GaFeMn6N2 (Fm-3m), oxygen atom occupying a nitrogen lattice site, 1 in every 8 substituted by PBEsol+DMFT → largest long-lived d-shell local moment in the paramagnetic state 3.132 Bohr magnetons, highest instantaneous on-site magnetic moment of the d electrons 3.403 Bohr magnetons
Fe6ZrP4 (P-6m2) by PBEsol+DMFT → largest long-lived d-shell local moment in the paramagnetic state 0.265 Bohr magnetons, highest instantaneous on-site magnetic moment of the d electrons 1.694 Bohr magnetons
Zn2SiO4 (I-42d), chromium atom occupying a silicon lattice site, 1 in every 4 substituted by PBEsol+DMFT → largest long-lived d-shell local moment in the paramagnetic state 1.889 Bohr magnetons, highest instantaneous on-site magnetic moment of the d electrons 2.235 Bohr magnetons
InFe2Ba3O9 (P-3m1), aluminum atom occupying an iron lattice site, 1 in every 4 substituted by PBEsol+DMFT → largest long-lived d-shell local moment in the paramagnetic state 3.052 Bohr magnetons, highest instantaneous on-site magnetic moment of the d electrons 3.297 Bohr magnetons
Ga4NiCo2Ir (R-3m), (10-10) face, 3.6 Å thick layer by PBEsol+DMFT → largest long-lived d-shell local moment in the paramagnetic state 1.132 Bohr magnetons, highest instantaneous on-site magnetic moment of the d electrons 1.652 Bohr magnetons, m*/m_band 2.977
ZnRu2O6 (P4_2/mnm) by PBEsol+DMFT → largest long-lived d-shell local moment in the paramagnetic state 0.603 Bohr magnetons, highest instantaneous on-site magnetic moment of the d electrons 1.787 Bohr magnetons, m*/m_band 1.508
Bi2CoZr2Hf4 (Amm2) by PBEsol+DMFT → largest long-lived d-shell local moment in the paramagnetic state 0.119 Bohr magnetons, highest instantaneous on-site magnetic moment of the d electrons 1.447 Bohr magnetons, m*/m_band 1.053
Ni14MoNb (P4/mmm) by PBEsol+DMFT → largest long-lived d-shell local moment in the paramagnetic state 0.501 Bohr magnetons, highest instantaneous on-site magnetic moment of the d electrons 1.782 Bohr magnetons